DFT results

CsRbSe (space group F-43m) by r2SCAN+rVV10 -> net moment 0.00 μB/atom
red HgI2 by vdW-DF3-opt2 -> net moment 0.00 μB/atom